Calculated properties

Q: What does rev-vdW-DF2 give for ordered Sn<sub>0.5</sub>Ge<sub>0.5</sub>Te (Pmn2<sub>1</sub>) (remark: doubtful)?
A: The density of states within about 0.2 eV of the Fermi energy is 0.037 states/eV per atom.

Q: What does PBE+D3 give for Mg<sub>2</sub>Na<sub>2</sub>CSe (Pmm2) (remark: doubtful: it includes the strain energy of another functional's geometry)?
A: The formation energy per atom is -0.12 eV per atom.

Task: estimate the GGA-PBE result for Cs4BaBr6 (R-3c) (+3.6% uniaxial strain along [11-20], other dimensions held).
Answer: computed minimum vertical band gap 4.199 eV

Q: What does GGA-PBE give for RbCs<sub>5</sub>I<sub>6</sub> (P2/m)?
A: The unit-cell edge length a is 10.38 Å, the b is 4.639 Å, the unit-cell edge length c is 13.13 Å, the D<sub>calc</sub> is 4.186 g/cm^3, the mean nearest-neighbor separation is 3.990 Å and the β (conventional cell) is 108.4 degrees.

Q: What does GGA-PBEsol give for ordered GaP<sub>0.5</sub>Sb<sub>0.5</sub> (R3m)?
A: The lowest zone-centre optic mode frequency (negative when imaginary) is 54.49 1/cm.

Task: estimate the GGA-PBEsol result for TiPbO<sub>2</sub>Se (P4/mmm) (keeping the PbTiO<sub>2</sub>S lattice) (remark: doubtful).
Answer: density of states within about 0.2 eV of the Fermi energy 0.086 states/eV per atom

Q: What does GGA-PBEsol give for Co<sub>5</sub>Y (P6/mmm) ((0001)-plane biaxial strain: -0.5%)?
A: The total magnetic moment per atom is 1.13 μB per atom.
As measured, unstrained Co5Y (P6/mmm) has a saturation moment per atom of 1.38 μB (average per Co atom).

Q: What does LDA give for Al<sub>3</sub>AsP<sub>2</sub> (P3m1)?
A: The aggregate shear-wave velocity V<sub>S</sub> is 4.025 km s⁻¹ and the θ<sub>D</sub> from elastic constants is 484.9 K.